Task: estimate the RPBE//r2SCAN+rVV10 result for the reaction Ru(CO)3(dmbd·H)* + H2 → RuH(CO)3(dmbd·H)* + H* (with that H on an atom that held the fragment) on TiN(111), with a full layer of O in the places of the next N, and H on one O in three, carrying the product of O-H* + Ru(dmbd)(CO)3 → O-Ru(CO)3(dmbd·H)* (cell footprint 0.93 nm²) (remark: not checked against measurements).
Answer: transition-state energy (relative to the separated reactants) -0.23 eV and reaction energy (from the separated reactants to the adsorbed products) -0.68 eV

Task: estimate the rev-vdW-DF2//r2SCAN+rVV10 result for the reaction HfCp2Me2 → C12H15Hf* + H* (by C-H scission; HfCp2Me2 = bis(cyclopentadienyl)dimethylhafnium) at a full inhibitor layer of 3-hexyne (bound by hexyne → C6H9* + ½ H2; 3.2 per nm²), less one molecule per cell, on bare Ru(0001) surface (cell footprint 1.57 nm²) (remark: not checked against measurements).
Answer: transition-state energy (relative to the separated reactants) 1.40 eV, activation barrier (from the adsorbed state) 1.91 eV, shift of the transition-state energy by the inhibitor (inhibited less uninhibited surface, each at its best site) 2.43 eV and reaction energy (from the separated reactants to the adsorbed products) 0.92 eV

Q: What does r2SCAN+rVV10 give for the reaction O-H* + Hf(NMe2)4 → O-Hf(NMe2)3* + HNMe2 (Hf(NMe2)4 = tetrakis(dimethylamido)hafnium) at a full inhibitor layer of CF3C2H4SH (bound by CF3C2H4SH + OH* → C3H4SF3* + H2O; 3.3 per nm²) on amorphous HfO2 with 6.7 OH per nm² (1.19 nm² cell) (remark: not checked against measurements; an unconfirmed saddle; one patch of a glass that a learned potential made)?
A: The transition-state energy (relative to the separated reactants) is -0.39 eV, the activation barrier (from the adsorbed state) is 0.41 eV and the shift of the transition-state energy by the inhibitor (inhibited less uninhibited surface, each at its best site) is 1.66 eV.